- uncovered monoclinic HfO₂ (-111), ligand transfer O* + SOF2 → O-SOF* + F*, which hands F to a top Hf atom (originally bonded to 6 O), A = 1.31 nm² per surface cell: r2SCAN+rVV10 F-Hf distance at the transition state (a bond that the reaction forms) 2.14 Å, S-O distance at the transition state (a bond that the reaction forms) 1.71 Å, S-F distance at the transition state (a bond that the reaction breaks) 1.98 Å, lower bound on the transition state's imaginary frequency 128 cm-1